{"formula": "rock-salt CdSe", "xc": "WC", "remark": "doubtful: it includes the strain energy of another functional's geometry", "energy difference ΔE with respect to the zincblende phase [meV per atom]": 85.85}
{"formula": "wurtzite ZnS", "sg": "P63mc", "xc": "r2SCAN", "energy difference ΔE with respect to the zincblende phase [meV per atom]": 2.38}
{"formula": "wurtzite BP", "xc": "GFN1-xTB (tight binding)", "energy difference ΔE with respect to the zincblende phase [meV per atom]": 18.72}
{"formula": "rock-salt SiC", "sg": "Fm-3m", "xc": "PBE", "remark": "doubtful: it includes the strain energy of another functional's geometry", "energy difference ΔE with respect to the zincblende phase [meV per atom]": 746.1}
{"formula": "BN", "sg": "P-6m2", "case": "started as P-6m2", "xc": "r2SCAN+rVV10", "remark": "doubtful: it includes the strain energy of another functional's geometry", "energy difference ΔE with respect to the zincblende phase [meV per atom]": -24.62}
{"formula": "NaCl-type CdTe", "xc": "PBE", "remark": "doubtful: it includes the strain energy of another functional's geometry", "energy difference ΔE with respect to the zincblende phase [meV per atom]": 180.8}
{"formula": "wurtzite InSb", "sg": "P63mc, no. 186", "case": "initial space group Cmc21", "xc": "LDA", "remark": "doubtful: it includes the strain energy of another functional's geometry", "energy difference ΔE with respect to the zincblende phase [meV per atom]": 13.83}